Calculated properties

RPBE-D3//r2SCAN+rVV10 run on SiMe3(NMe2) adsorbed on α-cristobalite SiO2(101) with 4.9 Si-CH3 per nm², molecularly adsorbed at 0.61 per nm² (remark: not checked against measurements) finished: adsorption energy (negative if bound) = -0.48 eV
RPBE-D3//r2SCAN+rVV10 run on AlEt3 adsorbed on Si(111), with one CH3 on each top Si atom, molecularly adsorbed at 0.87 per nm² (remark: not checked against measurements; counts from the monomer, though the vapour can be largely dimers) finished: adsorption energy (negative if bound) = -0.56 eV
RPBE-D3//r2SCAN+rVV10 run on thiophene adsorbed on fluorinated monoclinic HfO2(-111), with 18.3 F per nm², molecularly adsorbed at 0.76 per nm² (remark: not checked against measurements; the surface is metastable, as it has a lower form; a bond of the surface opens) finished: adsorption energy (negative if bound) = -0.42 eV